1. gas-phase dissociative electron attachment e⁻ + AlMe2(OtBu) → AlMe2 + OtBu⁻: B2GP-PLYP-D3(BJ)//ωB97X-D3(BJ) (remark: not checked against measurements) thermochemical threshold at 0 K 3.30 eV
2. thermal ALD of RuAl on Al-terminated RuAl(100) from Ru(Me-amd)2(CO)2, then Al(CH3)3, then H2, doses: 10 Pa for 2 s then 100 Pa for 10 s then 100 Pa for 10 s, with 5 s purges, Me-amd: N,N'-dimethylacetamidinate: a mean-field microkinetic model on optB88-vdW//rev-vdW-DF2 (worse than guessing on published processes) (remark: this model missed its lab check; depends on steps whose barriers are unknown; growth from the precursor alone may be false; the precursor already loosens a ligand as it lands; the model has no sink for the precursor's carbon, so any that stays limits growth; no growth of RuAl, with solid C favoured; that may be false, as this functional puts deposition too far uphill) net Al growth per cycle at 100 °C 0.00 atoms/nm², net Ru growth per cycle at 100 °C 0.00 atoms/nm²